First-principles data

Na2SnCl4 (Imma)
functional: r2SCAN
ρ: 2.54 g/cc
signed distance to the hull of all other phases (positive above): 52 meV atom⁻¹
atomization energy per atom: 3.16 eV per atom

SrP2N4 (Ima2)
functional: r2SCAN
ρ: 3.94 g/cc
signed distance to the hull of all other phases (positive above): 17 meV atom⁻¹
atomization energy per atom: 5.00 eV per atom